At the DFT (PBEsol) level, Ca2AgMg [Amm2] shows a crystallographic density Dx of 3.077 g/cm3, an average nearest-neighbour interatomic distance of 3.033 Å, a unit-cell edge length a of 4.621 Å, a b-axis length of 4.198 Å, a c-axis length of 11.81 Å and a mean bond length between the Ca site and its 7 nearest neighbours of 3.293 Å. According to r2SCAN meta-GGA, TaW2Ti [Pm] has a crystallographic density Dx of 15.04 g/cm3, an average nearest-neighbour interatomic distance of 2.738 Å, a unit-cell edge length a of 2.792 Å, a b-axis length of 4.531 Å, a c-axis length of 5.294 Å and a conventional unit-cell parameter β of 100.6 °. According to r2SCAN meta-GGA, InGa2B2As5 [Imm2] has a crystallographic density Dx of 5.489 g/cm3, an average nearest-neighbour interatomic distance of 2.232 Å, a unit-cell edge length a of 3.769 Å, a b-axis length of 18.81 Å, a c-axis length of 5.552 Å and an average distance from Ga to its 4 nearest neighbors of 2.436 Å. At the r2SCAN meta-GGA level, Li2CdGeS2Te2 [Fmm2] shows a crystallographic density Dx of 4.168 g/cm3, an average nearest-neighbour interatomic distance of 2.429 Å, a unit-cell edge length a of 8.176 Å, a b-axis length of 8.625 Å, a c-axis length of 11.71 Å and a mean bond length between the Li site and its 4 nearest neighbours of 2.581 Å. According to r2SCAN meta-GGA, SrMgAl2 [R3m] has a crystallographic density Dx of 2.510 g/cm3, an average nearest-neighbour interatomic distance of 2.906 Å, a unit-cell edge length a of 4.531 Å, a c-axis length of 18.52 Å and a mean bond length between the Al site and its 6 nearest neighbours of 2.804 Å. At the r2SCAN meta-GGA level, LaZnGa2 [R-3m] shows a crystallographic density Dx of 6.590 g/cm3, an average nearest-neighbour interatomic distance of 2.724 Å, a unit-cell edge length a of 4.257 Å, a c-axis length of 16.55 Å and a mean bond length between the Zn site and its 6 nearest neighbours of 2.584 Å. At the r2SCAN meta-GGA level, PtZnSi [F-43m] shows a crystallographic density Dx of 9.802 g/cm3, an average nearest-neighbour interatomic distance of 2.513 Å, a unit-cell edge length a of 5.804 Å and a mean bond length between the Zn site and its 4 nearest neighbours of 2.513 Å. At the r2SCAN+D3(BJ) level, TlIn3H4O4 [P1] shows a crystallographic density Dx of 5.600 g/cm3, an average nearest-neighbour interatomic distance of 1.653 Å, a unit-cell edge length a of 3.449 Å, a b-axis length of 5.945 Å, a c-axis length of 9.410 Å and an average distance from the O site to its first coordination shell of 2.172 Å. At the r2SCAN meta-GGA level, SnC5Si2 [Amm2] shows a crystallographic density Dx of 3.778 g/cm3, an average nearest-neighbour interatomic distance of 1.644 Å, a unit-cell edge length a of 2.839 Å, a b-axis length of 7.708 Å, a c-axis length of 9.436 Å and a mean bond length between the C site and its 4 nearest neighbours of 1.925 Å. At the r2SCAN meta-GGA level, Mo3WN8 [P-6m2] shows a crystallographic density Dx of 8.532 g/cm3, an average nearest-neighbour interatomic distance of 1.627 Å, a unit-cell edge length a of 5.815 Å, a c-axis length of 3.879 Å, an average distance from Mo to its 6 nearest neighbors of 2.091 Å and an average distance from W to its 6 nearest neighbors of 2.077 Å. At the r2SCAN meta-GGA level, Mg4Se3Te [R3m] shows a crystallographic density Dx of 3.418 g/cm3, an average nearest-neighbour interatomic distance of 2.598 Å, a unit-cell edge length a of 4.293 Å, a c-axis length of 42.16 Å and a mean bond length between the Mg site and its 4 nearest neighbours of 2.634 Å. According to HSE06 hybrid DFT, FrFeF6 [R-3] has a crystallographic density Dx of 4.242 g/cm3, an average nearest-neighbour interatomic distance of 1.934 Å, a unit-cell edge length a of 8.070 Å, a c-axis length of 8.182 Å and a mean bond length between the Fe site and its 6 nearest neighbours of 1.743 Å. According to r2SCAN meta-GGA, HfScSi [Ima2] has a crystallographic density Dx of 7.257 g/cm3, an average nearest-neighbour interatomic distance of 2.744 Å, a unit-cell edge length a of 5.232 Å, a b-axis length of 6.619 Å, a c-axis length of 6.647 Å and a mean bond length between the Sc site and its 15 nearest neighbours of 3.206 Å. At the r2SCAN meta-GGA level, Pd2MgCu3 [P4/mmm] shows a crystallographic density Dx of 8.620 g/cm3, an average nearest-neighbour interatomic distance of 2.598 Å, a unit-cell edge length a of 3.120 Å, a c-axis length of 8.465 Å and a mean bond length between the Mg site and its 8 nearest neighbours of 2.665 Å. At the r2SCAN meta-GGA level, Ca2Ag [I4/mcm] shows a crystallographic density Dx of 3.357 g/cm3, an average nearest-neighbour interatomic distance of 3.227 Å and an average distance from Ag to its 10 nearest neighbors of 3.239 Å. According to r2SCAN meta-GGA, Li12Bi3Sb [Pm-3m] has a crystallographic density Dx of 4.718 g/cm3, an average nearest-neighbour interatomic distance of 2.866 Å, a unit-cell edge length a of 6.641 Å, an average distance from Sb to its 8 nearest neighbors of 2.856 Å and an average distance from Bi to its 8 nearest neighbors of 2.882 Å. According to DFT (PBEsol), Mn4SSeTe2 [R3m] has a crystallographic density Dx of 4.672 g/cm3, an average nearest-neighbour interatomic distance of 2.521 Å, a unit-cell edge length a of 4.153 Å, a c-axis length of 41.83 Å and a mean bond length between the Mn site and its 4 nearest neighbours of 2.577 Å. According to r2SCAN meta-GGA, HfZrPd4 [Cmmm] has a crystallographic density Dx of 11.32 g/cm3, an average nearest-neighbour interatomic distance of 2.800 Å, an average distance from Hf to its 10 nearest neighbors of 2.828 Å and an average distance from Zr to its 10 nearest neighbors of 2.830 Å. At the r2SCAN meta-GGA level, CuAg [Pmmn] shows a crystallographic density Dx of 9.773 g/cm3, an average nearest-neighbour interatomic distance of 2.648 Å, a unit-cell edge length a of 2.786 Å, a b-axis length of 4.475 Å, a c-axis length of 4.673 Å and a mean bond length between the Cu site and its 12 nearest neighbours of 2.734 Å. As measured, CuAg (amorphous) has a density of 9.75 g/cm³ (metallic glass). At the r2SCAN meta-GGA level, CuAuIn4 [P4/mmm] shows a crystallographic density Dx of 8.961 g/cm3, an average nearest-neighbour interatomic distance of 2.760 Å, a unit-cell edge length a of 4.546 Å, a c-axis length of 6.455 Å and a mean bond length between the Cu site and its 8 nearest neighbours of 2.746 Å. According to r2SCAN meta-GGA, NbRuP [F-43m] has a crystallographic density Dx of 7.584 g/cm3, an average nearest-neighbour interatomic distance of 2.520 Å, a unit-cell edge length a of 5.819 Å and a mean bond length between the P site and its 4 nearest neighbours of 2.520 Å. At the r2SCAN meta-GGA level, Ca2Mn2Rh2AsP3 [C2] shows a crystallographic density Dx of 5.852 g/cm3, an average nearest-neighbour interatomic distance of 2.445 Å, a unit-cell edge length a of 5.633 Å, a b-axis length of 10.08 Å, a c-axis length of 5.636 Å and a conventional unit-cell parameter β of 90.26 °. According to r2SCAN meta-GGA, InTlAl3Sb5 [Imm2] has a crystallographic density Dx of 5.240 g/cm3, an average nearest-neighbour interatomic distance of 2.719 Å, a unit-cell edge length a of 4.487 Å, a b-axis length of 4.487 Å, a c-axis length of 31.77 Å and a mean bond length between the Tl site and its 4 nearest neighbours of 2.857 Å. According to r2SCAN meta-GGA, Cd6S2Te3Se [P1] has a crystallographic density Dx of 5.435 g/cm3, an average nearest-neighbour interatomic distance of 2.633 Å, a unit-cell edge length a of 7.648 Å, a b-axis length of 7.662 Å, a c-axis length of 7.662 Å and a mean bond length between the Cd site and its 4 nearest neighbours of 2.713 Å. According to r2SCAN meta-GGA, ZnSnTe2 [R-3m] has a crystallographic density Dx of 6.612 g/cm3, an average nearest-neighbour interatomic distance of 2.998 Å, a unit-cell edge length a of 4.260 Å, a c-axis length of 42.12 Å and a mean bond length between the Zn site and its 6 nearest neighbours of 2.922 Å. According to r2SCAN meta-GGA, BaAuSi2Ge [I4mm] has a crystallographic density Dx of 7.151 g/cm3, an average nearest-neighbour interatomic distance of 2.720 Å, a unit-cell edge length a of 4.565 Å, a c-axis length of 10.32 Å and a mean bond length between the Si site and its 4 nearest neighbours of 2.577 Å. According to r2SCAN meta-GGA, Ti3Ni2Ga [P4/mmm] has a crystallographic density Dx of 6.488 g/cm3, an average nearest-neighbour interatomic distance of 2.609 Å, a unit-cell edge length a of 2.875 Å, a c-axis length of 10.24 Å and a mean bond length between the Ni site and its 8 nearest neighbours of 2.591 Å. According to r2SCAN meta-GGA, Si2GeP4 [Imma] has a crystallographic density Dx of 3.381 g/cm3, an average nearest-neighbour interatomic distance of 2.324 Å, a unit-cell edge length a of 6.975 Å, a b-axis length of 7.113 Å, a c-axis length of 10.01 Å and an average distance from Ge to its 4 nearest neighbors of 2.450 Å. According to r2SCAN meta-GGA, In5AlAs3Bi3 [P3m1] has a crystallographic density Dx of 6.227 g/cm3, an average nearest-neighbour interatomic distance of 2.674 Å, a unit-cell edge length a of 4.499 Å, a c-axis length of 22.10 Å and a mean bond length between the Bi site and its 4 nearest neighbours of 2.839 Å. According to r2SCAN meta-GGA, Zr5TiN6 [P-6m2] has a crystallographic density Dx of 6.986 g/cm3, an average nearest-neighbour interatomic distance of 2.261 Å, a unit-cell edge length a of 3.148 Å, a c-axis length of 16.29 Å and a mean bond length between the Ti site and its 6 nearest neighbours of 2.210 Å. According to r2SCAN meta-GGA, Cs2K3LiF6 [C2] has a crystallographic density Dx of 3.406 g/cm3, an average nearest-neighbour interatomic distance of 2.363 Å, a unit-cell edge length a of 6.315 Å, a b-axis length of 12.65 Å, a c-axis length of 6.323 Å and a conventional unit-cell parameter β of 103.3 °. According to r2SCAN+D3(BJ), SiTeS [Ima2] has a crystallographic density Dx of 3.410 g/cm3, an average nearest-neighbour interatomic distance of 2.266 Å, a unit-cell edge length a of 5.888 Å, a b-axis length of 5.961 Å, a c-axis length of 10.42 Å and an average distance from S to its 2 nearest neighbors of 2.150 Å.